DFT results

* KBaFe₂O₆ (R3̄m): DFT-r2SCAN ΔEf -1.88 eV/atom